First-principles data

orthorhombic GaCuRhCa2 (No. 44), at p = 0.5 GPa
functional: DFT-HSE06
remark: without LO-TO splitting
top optical phonon: 234 cm⁻¹

monoclinic InAlLa2O6 (No. 14)
functional: MACE-MPA-0+D3(BJ) (machine-learned potential)
remark: without LO-TO splitting
top optical phonon: 657 cm⁻¹

cubic TlKGeCl6 (No. 216)
functional: DFT-PBEsol
remark: without LO-TO splitting
top optical phonon: 312 cm⁻¹

cubic AgMo3 (No. 223)
functional: DFT-PBEsol
remark: without LO-TO splitting
top optical phonon: 232 cm⁻¹